Computed values

formula & space group & system & functional & remark & result \\
\hline
La$_2$Ir & P-3m1 & - & r2SCAN+rVV10 & - & closest La–Ir contact distance 2.86 angstrom \\
orthorhombic cadmium diphosphide & - & H$_\text{i}$ & r2SCAN with HSE06 band edges & - & (+1/−1) CTL above the VBM 1.40 eV; (+1/−1) CTL below the CBM 0.72 eV \\
LaTiSbO$_6$ & P-31c & (0001) facet, terminated by a half-occupied layer of La over 3 O, from the bulk band edges & DFT-r2SCAN & - & ionization potential 5.08 eV \\
Cu6GeWS8 & P63mc & (10-11) surface, ending in 2 S over Cu, from the bulk band edges & DFT-r2SCAN & - & ionization potential 5.96 eV \\
Bi$_2$ScS$_4$Br & C2/m & - & r2SCAN+rVV10 & - & average volume per atom 23.9 A^3/atom \\
Ca$_3$MgO$_4$ & Cmmm & F$_\text{O}$, site 4i at 0 0.26 0 & DFT-HSE06 & further charges may be stable & (+1/0) CTL above the VBM 5.58 eV; (+1/0) CTL below the CBM 0.03 eV \\
chalcopyrite BeSiAs2 & I-42d & Si vacancy, in the growth that favours it most & r2SCAN with HSE06 band edges & further charges may be stable & formation energy in the -4 charge state with the Fermi level at the valence band maximum 8.65 eV \\
W$_7$Mo & Im-3m & dilute limit of Mn doping & DFT-r2SCAN & it replaces W & heat of solution ΔH$_{sol}$ at the solubility limit 0.51 eV; volume change ΔV -2.2 Å³ per solute atom; impurity magnetic moment 3.3 μB \\